Computed values

At the HSE06 level, the S$_\text{C}$-Ti$_\text{Si}$ associate in 4H-silicon carbide (space group P6$_{3}$mc, #186) (4H polytype, charge +1, spin 1/2, on the quasi-cubic site of C and the quasi-cubic site of Si, about Cs symmetry, nucleus: Si with 4 C at 1.84 to 1.94 Å, 2.7 Å from the atom with the most spin, mean of 2 alike) (remark: not fully relaxed) shows a spin density integrated over the atom's Voronoi cell of 0.018 electrons, a N$_{s}$↑ − N$_{s}$↓ in the atom's PAW sphere of 0.003 electrons, a l = 1 component of the spin population in the atom's PAW sphere of -0.002 electrons and a d-orbital spin population in the atom's PAW sphere of 0.008 electrons. According to r2SCAN on HSE06 geometries, the B$_\text{Si}$-N$_\text{O}$ associate in disilicon dinitride oxide (space group Cmc2$_{1}$, #36) (charge -1, spin 1/2, about C1 symmetry, nucleus: Si with 1 O at 1.63 Å and 3 N at 1.70 to 1.75 Å, 3.93 Å from the atom with the most spin) has a spin density integrated over the atom's Voronoi cell of 0.005 electrons.